Computed values

ωB97X-D3(BJ) predicts that gaseous MnCl(CO)3⁻ (doublet, anion of: tricarbonylchloromanganese) has a maximum C-Mn-Cl angle of 136 degrees.